First-principles data

Q: What does DFT-r2SCAN give for a free-standing 2.95 nm thick (001) film of NbAs (I41md) (20 atomic layers, unlike faces with the top one Nb-terminated, with 8.3 N atoms/nm² adsorbed in an ordered layer on the top face, 300 K, current along the more conductive in-plane <100> axis) (remark: not checked against measurements; for the clean film: magnetic here, unlike the bulk, perhaps spuriously)?
A: The ballistic conductance ratio G/G$_{clean}$ (same crystallographic direction) is 1.30.